First-principles data

## Sr₄LiB₃N₆ (Im3̄m, cubic)
r2SCAN with spin–orbit coupling results
bandgap (r2SCAN, SOC included): 2.58 eV

## C11H14BrNO2 (P-1)
r2SCAN with spin–orbit coupling results
bandgap (r2SCAN, SOC included): 3.79 eV

## Cs3MgF5 (I4/mcm)
r2SCAN with spin–orbit coupling results
bandgap (r2SCAN, SOC included): 5.89 eV

## Ag₂BaSiSe₃S (P1, triclinic)
r2SCAN with spin–orbit coupling results
bandgap (r2SCAN, SOC included): 0.90 eV

## V₂RbIO₈ (C2/m, monoclinic)
r2SCAN with spin–orbit coupling results
bandgap (r2SCAN, SOC included): 1.76 eV

## MgGa2H2F6 (P-3m1)
r2SCAN with spin–orbit coupling results
bandgap (r2SCAN, SOC included): 6.64 eV

## gamma-NaBH₄
r2SCAN with spin–orbit coupling results
bandgap (r2SCAN, SOC included): 7.06 eV

## Cs₂H₆TeO₆Cl₂ (P2₁/c, monoclinic)
r2SCAN with spin–orbit coupling results
bandgap (r2SCAN, SOC included): 4.28 eV